Simulation summary

Within ωB97M-V//r2SCAN+rVV10, (1,3-cyclohexadiene)(methylcyclopentadienyl)iridium adsorbed on α-cristobalite SiO2(101) with 4.9 single silanols per nm² (coverage 0.61 per nm², intact) (remark: the same calculation in r2SCAN+rVV10 missed its lab check) is found to have a binding energy to the surface (negative if bound) of -0.97 eV.

Within PBE0-D3(BJ)/SMD//B3LYP-D4, the cleavage of the Si–Si bond in the Si cluster model SiH2(OH)-SiH2F by aqueous OH⁻ (3 further explicit waters, etchant at 1 mol/L, associative path) (remark: this method missed its lab check) is found to have a product-complex free energy at 25 °C, referenced to the free reactants of -87.6 kJ mol⁻¹.

Within rev-vdW-DF2//r2SCAN+rVV10, a neutral As atom on Ge's site in clean (111) surface of germanium in its 2×2 adatom reconstruction (1.66 nm² cell) (remark: r2SCAN+rVV10 missed its lab check; its electronic state is in doubt) is found to have a segregation energy from the sixth atomic layer to the top atomic layer (a site that bears an adatom) (negative if favourable) of -0.57 eV.

Within HSE06 on r2SCAN geometries, the 48 Zn atoms in gallium zinc oxide (amorphous, 1 Ga per 2 Zn) (defect-free, quenched sample 1) (remark: such values missed their lab check; a learned potential made the glass) is found to have a mean absolute ⁶⁷Zn NQCC (C_Q) over all Zn nuclei of 22.1 MHz, a mean absolute ⁶⁷Zn quadrupolar coupling constant C_Q over the 41 sites coordinated by 4 O atoms of 21.6 MHz and a mean absolute ⁶⁷Zn quadrupolar coupling constant C_Q over the 6 sites coordinated by 5 O atoms of 20.1 MHz.